DFT results

At the LAK on r2SCAN geometries level, a Zn atom (bonded to 4 O; 3.70 Å from the defect) at an O vacancy (charge +2; the missing O was bonded to 4 In; nearest metals In at 2.1 Å, In at 2.4 Å, In at 2.5 Å, In at 2.6 Å and Zn at 3.7 Å) in amorphous In-Ga-Zn oxide (In:Ga:Zn = 5:1:3) (remark: such values missed their lab check; a learned potential made the glass) shows a C_Q (e²qQ/h) of ⁶⁷Zn of 20.7 MHz.
According to r2SCAN with HSE06 band edges, Fe incorporated on the Ga sublattice in CuAu-ordered Ga0.5Al0.5As (space group P-4m2) (atomically ordered alloy, growth limit most favourable to defect formation, iron and gallium chemical potentials of 0 and -0.69 eV, respectively, measured from the elements) (remark: the defect may not keep this charge in a larger cell; not checked against measurements) has an energy of formation for net charge +1 with the electron chemical potential at the VBM of 1.09 eV.
At the rev-vdW-DF2 level, Al(Me-amd)Cl2(a) → AlCl2(a) + Me-amd(a) over IrAl(110) with Al/Ir termination (Me-amd: N,N'-dimethylacetamidinate) (remark: this method puts whole depositions too far uphill) shows a surface reaction energy ΔE, each adsorbate in its own cell of 0.13 eV.
According to r2SCAN-D4/SMD//B3LYP-D4, the reaction H3PO4 + B(OH)2(OB(OH)2) → P(O)(OH)2(OB(OH)2) + B(OH)3 in water (non-ionized species at 1 mol·L⁻¹ in pure water, solvent not modeled explicitly) (remark: checked against only a few measurements) has a free energy of reaction ΔGr (T = 25 °C) of -0.6 kJ/mol.
According to PBEsol + Boltzmann transport, pristine Al-terminated (001) surface of I4/mmm Al4Ca (cut with its top layer 1.53 Å above the next (Al) layer, termination variant 1, primitive surface cell) (remark: the same calculation in r2SCAN missed its lab check on pure metals) has a diffuse scattering fraction 1 - p (0 for specular scattering) of 0.186, a slope of film resistivity versus inverse thickness per surface, thick-film limit of 3.49 μΩ cm nm, a 1 - p, unrelaxed (0 for a specular surface) of 0.183 and an excess resistivity × film thickness per surface, thick-film limit, assuming completely diffuse surface scattering of 18.78 μΩ cm nm.
At the DD-PBE0 on HSE06 geometries level, Ge incorporated on the Si sublattice adjacent to P incorporated on the Si sublattice in quartz (SiO2) (space group P3221) (charge 0, spin 1/2, about C1 symmetry, nucleus: Si with 4 O at 1.60 to 1.62 Å, 3.15 Å from the atom with the most spin) (remark: this charge is never the stable one) shows a Voronoi spin population of the atom of 0.004 electrons.
At the r2SCAN-D4//ωB97X-D3(BJ) level, the gas-phase ion-pair formation e⁻ + MoCl3(OiPr) → MoCl2(OiPr)⁺ + Cl⁻ + e⁻ (remark: not checked against measurements) shows a 0 K thermochemical limit for the reaction of 7.62 eV.
According to DFT-HSE06, a germanium–silicon divacancy in zincblende Si0.5Ge0.5 (ordered alloy, ground-state structure in each charge state) (remark: the spin is unsure; not checked against measurements) has a trap level Et − Ev (2−/3−) of 1.06 eV, a pressure coefficient of the (-2/-3) transition level relative to the valence band maximum of -51 meV/GPa and a pressure coefficient of the (-2/-3) transition level relative to the conduction band, as depth below the CBM of 33 meV/GPa.
At the DFT-HSE06 level, BaCdGe (space group P63/mmc) (crystal structure from r2SCAN) (remark: its Fermi surface is small, so slight doping could change this greatly) shows a Fermi velocity averaged over the Fermi surface of 3.95 ×10⁵ m/s.
According to r2SCAN+rVV10, charge-compensated Al-doped tetragonal Hf0.5Zr0.5O2 (P42/nmc) with Al on 6.25% of cation sites and vacancies on 1.56% of O sites (coherent with the (001) plane of the polar phase at 0% biaxial strain, in its own most stable orientation, one SQS supercell (Hf15Zr15Al2O63)) (remark: the tetragonal cell is distorted, and is tetragonal only on average; the atoms moved further after the cell was relaxed, which leaves some stress) has a volume per cation site of 33.21 Å³ and a half the trace of the in-plane stress tensor (tensile positive) of -0.4 GPa.
According to PBE0-D3(BJ)//ωB97X-D3(BJ), the gas-phase dissociative electron attachment e⁻ + Ta(NtBu) → Ta + NtBu⁻ (remark: not checked against measurements; an atom's spin-orbit lowering may be too small) has a 0 K thermochemical limit for the reaction of 5.48 eV.
At the r2SCAN+rVV10 level, the 180° domain wall on (110) in polar orthorhombic (Pca21) HfO2 (with the tetragonal pattern reversed and the polar layers in register) (remark: not checked against measurements) shows a theoretical energy band gap (of a single domain, on the supercell's k-mesh) of 4.99 eV, a theoretical energy band gap (with the walls, on the supercell's k-mesh) of 4.97 eV, a ΔE_VBM relative to a single domain of -0.02 eV and a CBM relative to the single-domain CBM of -0.05 eV.
At the RPBE//r2SCAN+rVV10 level, the reaction Ni* + 2 Cl* + 2 H2(g) → Ni vacancy + NiH2(g) + 2 HCl(g) at a top Ni atom (originally bonded to 5 Cl) on NiCl2(10-14) surface (surface area of 1.44 nm² per cell) (remark: r2SCAN+rVV10 missed its lab check on which materials etch; another spin state is close in energy) shows a ΔE_rxn per atom removed (overall reaction) of 4.23 eV.
According to r2SCAN + Boltzmann transport with a constant relaxation time, NbRh3 (space group Pm-3m) (crystal structure from r2SCAN) (remark: this method missed its lab check on Hall coefficients for a constant mean free path) has an ordinary Hall coefficient R0 in the weak-field limit at 295 K (negative for electron-like carriers) of 2.79 ×10⁻¹⁰ m³/C.
According to rev-vdW-DF2, the reaction CH3* → CH2* + H* on Al-terminated Al3Ti(110) (remark: this method missed its lab check) has a forward activation barrier from the adsorbed reactant of 0.98 eV.
According to rev-vdW-DF2//r2SCAN+rVV10, the etch step (*Si)2(*SiF)Si• + CH2F2(g) → (*Si)2(*SiF)SiF + CH2F(g) (the dangling bond taking F from CH2F2) on Si(100)-2×1 with the dangling bond of every dimer atom saturated by one F (simulation cell of 1.18 nm²) (remark: not checked against measurements) has a reactant adsorption energy (negative if bound) of -0.39 eV, an overall reaction energy (isolated reactants to isolated products) of -0.38 eV, an energy of the adsorbed products relative to the separated reactants of -0.71 eV and an E_des of the gaseous product of 0.33 eV.
At the RPBE//rev-vdW-DF2 level, HfCl3 on Hf/N-terminated HfN(100) (remark: the same calculation in rev-vdW-DF2 missed its lab check) shows a binding energy to the surface (negative if bound) of -2.55 eV and a formation energy relative to Hf(s), HCl(g) and H2(g) of -5.31 eV.
According to DFT-r2SCAN, the N site occupied by O in a stack of amorphous Ta2O5 between two TiN(001) contacts (4.2 Å into the electrode, measured from interface 1, bonded to 6×Ti, 8.6×10¹³/cm²) (remark: one site in one model; the oxide holds a little charge at the Fermi level; only its sign was checked against measurements) has an electron barrier shift (positive for an increase in effective work function) of 0.02 eV.
At the RPBE//rev-vdW-DF2 level, the surface step W(C6H6)(ads) → W(ads) + C6H6(ads) on tetragonal-phase WSi2(112) with Si termination (remark: only an estimate, as no saddle converged) shows a forward activation barrier from the adsorbed reactant of 1.85 eV.
According to DD-PBE0 on HSE06 geometries, an O interstitial adjacent to an O interstitial in alpha-Al2O3 (charge +2, spin 1, about C1 symmetry, nucleus: O with 4 Al at 1.87 to 1.99 Å, 2.41 Å from the atom with the most spin) has a ¹⁷O A_iso of -7.08 MHz, an A_dip(¹⁷O) (A∥ = A_iso + 2A_dip) of -5.75 MHz, a CQ(¹⁷O) of 1.90 MHz and a Voronoi spin population of the atom of 0.061 electrons.
According to HSE06 on r2SCAN geometries, an O atom (bonded to 2 In and 2 Zn; 3.60 Å from the defect) at an O vacancy (charge +2; the missing O was bonded to 2 In and 1 Ga; nearest metals In at 2.2 Å, Ga at 2.5 Å, Zn at 3.2 Å, Zn at 3.3 Å and In at 3.3 Å) in a-InGaZnO (In:Ga:Zn = 5:1:6) (remark: such values missed their lab check; a learned potential made the glass; includes a lasting rearrangement of the glass) has an oxygen-17 quadrupolar coupling C_Q of 5.60 MHz.
At the ωB97M-V/SMD//B3LYP-D4 with no outer waters level, Ti(OH)4(H2O)2 + C3H7NO2 = Ti(C3H6NO2)(OH)3(H2O) + 2 H2O (aqueous) (ligand, in any protonation state: L-alaninate) (remark: not checked against measurements, and ωB97M-V/SMD's mean absolute error on binding constants is 8.1 log units) shows a base-10 logarithm of the equilibrium constant at 25 °C of 8.7 and a ΔrG⦵(25 °C) of -49.4 kJ/mol.
At the r2SCAN-D4//ωB97X-D3(BJ) level, the gas-phase dissociative electron attachment e⁻ + ScCl2(OMe) → ScCl2⁻ + OCH3 (remark: not checked against measurements) shows a 0 K thermochemical limit for the reaction of 3.55 eV.
According to HSE06 on r2SCAN geometries, a Zn atom (bonded to 5 O; 2.91 Å from the defect) at an O vacancy (charge 0; the missing O was bonded to 2 In, 1 Ga and 1 Zn; nearest metals Ga at 1.7 Å, In at 2.1 Å, In at 2.4 Å, Zn at 2.7 Å and Zn at 2.9 Å) in a-InGaZnO (In:Ga:Zn = 2:1:3) (remark: such values missed their lab check; a learned potential made the glass; it may ionize in a larger cell) has a C_Q (e²qQ/h) of ⁶⁷Zn of 20.2 MHz.